BeGeN2 (Pna21), (100) surface, 12.9 Å film | WC | EA 4.0 eV
Nb2Sn3S10 (C2/m), sheet, 1 layer | r2SCAN meta-GGA | EA 5.7 eV
calcium magnesium selenide (CaMg5Se6) (C2/m, no. 12), (010) face, 11.7 Å film | HISS+SOC | EA 3.7 eV
magnesium cadmium sulfide (MgCdS2) (Pmmn, no. 59), (010) face, 13.2 Å film | DFT (PBEsol) | EA 4.2 eV
Pb2CdSeTe2 (C2/m), (110) surface, 8.3 Å film | vdW-DF3-opt2 | EA 3.8 eV
Th2S2SeH2 (R-3m, no. 166), 2D sheet, 2 layers | r2SCAN+rVV10 | EA 4.4 eV
ZnBr2, neutral Zn vacancy in a sheet, 36-atom cell | DFT (PBEsol) | EA 5.4 eV
Ga5PAs3Sb(010) slab (Imm2, no. 44), 8.1 Å film | DFT (PBEsol) | EA 4.1 eV
Cd4HgS2Se3(11-20) slab (R3m, no. 160), 8.5 Å film | DFT (PBEsol) | EA 4.5 eV
vanadium niobium oxide (VNbO4) (P-421m, no. 113), (100) face, 7.0 Å film | r2SCAN meta-GGA | EA 5.0 eV
RaZnPF(101) slab (P4/nmm, no. 129), 7.6 Å film | r2SCAN meta-GGA | EA 2.7 eV
rubidium aluminum sulfide (RbAlS2) (Ama2, no. 40), (110) face, 7.8 Å film | r2SCAN meta-GGA | EA 2.5 eV
sodium chromium oxide (Na3CrO4) (I-42m, no. 121), (100) face, 5.0 Å film | r2SCAN+rVV10 | EA 2.1 eV
Mg2ZnO3 (Cmc21), (100) surface, 14.7 Å film | r2SCAN meta-GGA | EA 2.5 eV
strontium tin sulfide (SrSnS3) (R-3, no. 148), (11-20) face, 13.6 Å film | r2SCAN meta-GGA | EA 4.4 eV
Sc3HfC2Sb2(11-20) slab (P3m1, no. 156), 6.7 Å film | r2SCAN meta-GGA | EA 3.5 eV
In4AlN2As3(11-20) slab (R3m, no. 160), 3.9 Å film | HSE06 hybrid DFT | EA 3.3 eV
Ga4NP2As(010) slab (Cm, no. 8), 9.3 Å film | HSE06 hybrid DFT | EA 3.9 eV
cadmium zinc telluride (CdZn4Te5) (Cm, no. 8), (010) face, 8.7 Å film | r2SCAN+D4 | EA 3.2 eV
radium magnesium sulfide (RaMg2S3) (Immm, no. 71), (010) face, 13.0 Å film | r2SCAN meta-GGA | EA 2.4 eV
gallium aluminum phosphide (GaAlP2) (P21/m, no. 11), (001) face, 12.9 Å film | DFT-LDA | EA 4.1 eV
cesium platinum oxide (Cs4PtO4), slab model of the (010) surface, about 13 Å thick (on the ordered crystal's own axes), with Se for the outermost O | r2SCAN meta-GGA | EA 3.9 eV
SrH4N2 (I41/amd), (001) surface, 13.6 Å film | optPBE-vdW | EA 2.2 eV
Li2SiO3 (Cmc21), (110) surface, 4.7 Å film | r2SCAN+D3(BJ) | EA 1.4 eV
Cs2GeI4(100) slab (I4/mmm, no. 139), 11.6 Å film | r2SCAN meta-GGA | EA 3.6 eV
Na3Ba3AsSb2, slab model of the (10-10) surface, about 7 Å thick (on the ordered crystal's own axes), with Ca for the outermost Ba | HSE06 hybrid DFT | EA 3.2 eV
barium metastannate(010) slab (C2/c, no. 15), 10.4 Å film | BLYP | EA 1.9 eV; vs experiment: BaSnO3 (Pm-3m): electron affinity 3.91 eV
SrTcO3 (C2/m), (110) surface, 10.4 Å film | HISS | EA 2.6 eV
magnesium cadmium mercury selenide (Mg2CdHgSe4) (Cm, no. 8), (010) face, 10.7 Å film | r2SCAN meta-GGA | EA 4.1 eV
Ge3Si (P21/m), (100) surface, 13.7 Å film, hydrogen-capped | SG4 | EA 3.6 eV
mercury zinc oxide (HgZnO2) (I-42d, no. 122), (110) face, 5.3 Å film | DFT (PBEsol) | EA 4.7 eV
MgTeMoO6 (P21212, no. 18), 2D sheet, 1 layer | rVV10 | EA 5.1 eV